[r2SCAN on r2SCAN+rVV10 geometries] bare W(110) surface, surface W atom (bonded to 10 W, and to Si and Cl of the adsorbate; 0.1 Å above the adsorbate-free surface's top heavy atom) beside reacted SiCl2 (split into ClSi (on W) and Cl (on W)), at a coverage of 0.88/nm² (remark: other products may be lower): Bader charge on W in the ground state = 0.11 e, Q_Bader of W (final state, incl. core-hole charge) = -0.51 e